Computed values

## Cd5ZnS5Te (space group No. 8)
HSE06 results
heat of formation: -0.63 eV atom⁻¹

## ordered Cd0.25Hg0.375Zn0.375S (space group No. 156)
r2SCAN+rVV10 results
heat of formation: -0.66 eV atom⁻¹

## Ta2VN3 (space group No. 46)
OFR2 results
remark: doubtful: it includes the strain energy of another functional's geometry
heat of formation: -1.31 eV atom⁻¹

## NaGaSnS4 (space group No. 82)
r2SCAN+SOC results
heat of formation: -0.86 eV atom⁻¹

## Ca3BeN2O (space group No. 123)
r²SCAN results
heat of formation: -1.73 eV atom⁻¹

## Mg4RhCu3 (space group No. 123)
PET-MAD-S 1.6 (machine-learned potential) results
heat of formation: -0.21 eV atom⁻¹

## TaZr2 (space group No. 191)
r²SCAN results
heat of formation: 0.16 eV atom⁻¹

## Ga2InB2P5 (space group Cm)
LDA results
heat of formation: -0.19 eV atom⁻¹

## Cs2RbNa3As2 (space group R-3m)
PBEsol results
heat of formation: -0.30 eV atom⁻¹

## InAl5GaP4Sb3 (space group Cm)
r²SCAN results
heat of formation: -0.42 eV atom⁻¹

## CoNiAu2Sn8 (space group No. 139)
MACE-MPA-0 (machine-learned potential) results
heat of formation: -0.12 eV atom⁻¹

## KGaO2 (space group No. 194)
LDA results
heat of formation: -2.03 eV atom⁻¹

## NaCuF2 (space group R-3m)
SevenNet-l3i5 (machine-learned potential) results
heat of formation: -1.95 eV atom⁻¹

## Ga4PAs2Sb (space group P-4m2)
r²SCAN results
heat of formation: -0.38 eV atom⁻¹

## NaVOBr3Cl (space group No. 1)
TM results
remark: doubtful: it includes the strain energy of another functional's geometry
heat of formation: -1.48 eV atom⁻¹

## MgB2C2 (space group No. 58)
HSE06 results
heat of formation: -0.20 eV atom⁻¹